| formula | space group | case | method | result |
|---|---|---|---|---|
| CdGeAsP | I2<sub>1</sub>2<sub>1</sub>2<sub>1</sub> | - | HSE06 hybrid DFT | κ<sub>ph</sub> at 300 K along the most thermally conductive direction, from the BTE at the HSE06 level 9.72 W/m-K; increase in lattice thermal conductivity on isotopic purification at 300 K (HSE06) 1.92 % |
| SnLaF<sub>7</sub> | P2<sub>1</sub>/c | - | HSE06 hybrid DFT | κ<sub>ph</sub> at 300 K along the most thermally conductive direction, from the BTE at the HSE06 level 1.88 W/m-K |
| CdBeTe2 | I-42d | temperature: 300 | HSE06 hybrid DFT | κ<sub>ph</sub> at 300 K along the most thermally conductive direction, from the BTE at the HSE06 level 7.41 W/m-K; orientation-averaged phonon thermal conductivity at 300 K excluding phonon-isotope scattering (BTE with the HSE06 hybrid functional) 7.29 W/m-K; 4ph share of the total scattering rate of heat-carrying phonons at 300 K (HSE06 phonon BTE) 11.0 %; Λ at κ<sub>cum</sub>/κ<sub>L</sub> = 0.5 (HSE06 phonon BTE, 300 K) 168.1 nm; lattice contribution to the a-axis thermal conductivity at 300 K (HSE06 + BTE) 7.41 W/m-K; lattice thermal conductivity along the b axis at 300 K from the Boltzmann transport equation with HSE06 7.41 W/m-K |
| BeZnSe<sub>2</sub> | P-4m2 | temperature: 300 | HSE06 hybrid DFT | κ<sub>ph</sub> at 300 K along the most thermally conductive direction, from the BTE at the HSE06 level 24.97 W/m-K; orientation-averaged phonon thermal conductivity at 300 K excluding phonon-isotope scattering (BTE with the HSE06 hybrid functional) 25.28 W/m-K; 4ph share of the total scattering rate of heat-carrying phonons at 300 K (HSE06 phonon BTE) 8.4 %; Λ at κ<sub>cum</sub>/κ<sub>L</sub> = 0.5 (HSE06 phonon BTE, 300 K) 116.5 nm; lattice contribution to the a-axis thermal conductivity at 300 K (HSE06 + BTE) 24.97 W/m-K; lattice thermal conductivity along the b axis at 300 K from the Boltzmann transport equation with HSE06 24.97 W/m-K |
| YbSe<sub>2</sub> | I4/mcm | temperature: 300 | HSE06 hybrid DFT | κ<sub>ph</sub> at 300 K along the most thermally conductive direction, from the BTE at the HSE06 level 2.64 W/m-K; orientation-averaged phonon thermal conductivity at 300 K excluding phonon-isotope scattering (BTE with the HSE06 hybrid functional) 2.57 W/m-K; 4ph share of the total scattering rate of heat-carrying phonons at 300 K (HSE06 phonon BTE) 7.9 %; Λ at κ<sub>cum</sub>/κ<sub>L</sub> = 0.5 (HSE06 phonon BTE, 300 K) 13.2 nm; lattice contribution to the a-axis thermal conductivity at 300 K (HSE06 + BTE) 2.64 W/m-K; lattice thermal conductivity along the b axis at 300 K from the Boltzmann transport equation with HSE06 2.64 W/m-K |
| stannite GaZn<sub>2</sub>CuSe<sub>4</sub> | I-42m | - | HSE06 hybrid DFT | κ<sub>ph</sub> at 300 K along the most thermally conductive direction, from the BTE at the HSE06 level 9.21 W/m-K |
| AlLa<sub>3</sub>O<sub>6</sub> | Cmc2<sub>1</sub> | - | HSE06 hybrid DFT | κ<sub>ph</sub> at 300 K along the most thermally conductive direction, from the BTE at the HSE06 level 3.70 W/m-K |
| ScYSe<sub>3</sub> | Pnma | temperature: 300 | HSE06 hybrid DFT | κ<sub>ph</sub> at 300 K along the most thermally conductive direction, from the BTE at the HSE06 level 1.68 W/m-K; orientation-averaged phonon thermal conductivity at 300 K excluding phonon-isotope scattering (BTE with the HSE06 hybrid functional) 1.49 W/m-K; 4ph share of the total scattering rate of heat-carrying phonons at 300 K (HSE06 phonon BTE) 18.0 %; Λ at κ<sub>cum</sub>/κ<sub>L</sub> = 0.5 (HSE06 phonon BTE, 300 K) 6.4 nm; lattice contribution to the a-axis thermal conductivity at 300 K (HSE06 + BTE) 1.68 W/m-K; lattice thermal conductivity along the b axis at 300 K from the Boltzmann transport equation with HSE06 1.50 W/m-K |
| Sm<sub>2</sub>C<sub>3</sub>N<sub>6</sub> | C2/m | - | HSE06 hybrid DFT | κ<sub>ph</sub> at 300 K along the most thermally conductive direction, from the BTE at the HSE06 level 10.80 W/m-K |
| WZrLi<sub>2</sub>O<sub>6</sub> | R3 | - | HSE06 hybrid DFT | κ<sub>ph</sub> at 300 K along the most thermally conductive direction, from the BTE at the HSE06 level 4.50 W/m-K |
| antiperovskite BiCa<sub>3</sub>N | - | - | HSE06 hybrid DFT | κ<sub>ph</sub> at 300 K along the most thermally conductive direction, from the BTE at the HSE06 level 5.24 W/m-K; HSE06 lattice thermal conductivity for 50 nm grains normalized to the bulk value at 300 K 64.9 % |
| AlZn<sub>2</sub>CuTe<sub>4</sub> | I-42m | - | HSE06 hybrid DFT | κ<sub>ph</sub> at 300 K along the most thermally conductive direction, from the BTE at the HSE06 level 9.98 W/m-K |
| AuCs<sub>3</sub>Ge<sub>4</sub> | Pmmn | temperature: 300 | HSE06 hybrid DFT | κ<sub>ph</sub> at 300 K along the most thermally conductive direction, from the BTE at the HSE06 level 0.53 W/m-K; orientation-averaged phonon thermal conductivity at 300 K excluding phonon-isotope scattering (BTE with the HSE06 hybrid functional) 0.36 W/m-K; 4ph share of the total scattering rate of heat-carrying phonons at 300 K (HSE06 phonon BTE) 18.7 %; Λ at κ<sub>cum</sub>/κ<sub>L</sub> = 0.5 (HSE06 phonon BTE, 300 K) 9.8 nm; lattice contribution to the a-axis thermal conductivity at 300 K (HSE06 + BTE) 0.30 W/m-K; lattice thermal conductivity along the b axis at 300 K from the Boltzmann transport equation with HSE06 0.24 W/m-K |
| Mo<sub>2</sub>GaLiO<sub>8</sub> | P-1 | - | HSE06 hybrid DFT | κ<sub>ph</sub> at 300 K along the most thermally conductive direction, from the BTE at the HSE06 level 1.49 W/m-K |
| Cd<sub>2</sub>P<sub>3</sub>Cl | C2/c | - | HSE06 hybrid DFT | κ<sub>ph</sub> at 300 K along the most thermally conductive direction, from the BTE at the HSE06 level 3.09 W/m-K |
| wurtz-kesterite ZnAg<sub>2</sub>SiS<sub>4</sub> | - | temperature: 300 | HSE06 hybrid DFT | κ<sub>ph</sub> at 300 K along the most thermally conductive direction, from the BTE at the HSE06 level 0.87 W/m-K; orientation-averaged phonon thermal conductivity at 300 K excluding phonon-isotope scattering (BTE with the HSE06 hybrid functional) 0.82 W/m-K; 4ph share of the total scattering rate of heat-carrying phonons at 300 K (HSE06 phonon BTE) 24.0 %; Λ at κ<sub>cum</sub>/κ<sub>L</sub> = 0.5 (HSE06 phonon BTE, 300 K) 47.7 nm; lattice contribution to the a-axis thermal conductivity at 300 K (HSE06 + BTE) 0.85 W/m-K; lattice thermal conductivity along the b axis at 300 K from the Boltzmann transport equation with HSE06 0.75 W/m-K |